compound & system & functional & remark & ΔBE(Si 2p) vs. the mean in the Si interior [eV] \\
\hline
model 2 of the SiO$_2$/Si(111) interface & Si atom (bonded to 4 O at 1.60 to 1.64 Å; 5.6 Å into the amorphous SiO2 from the interface) in a stack & HSE06 ΔSCF & atoms' shifts narrowly missed their lab check; one small model of the interface; the frozen core made Si's shifts 12% too large in test molecules; includes this model's interface dipole & 4.04 \\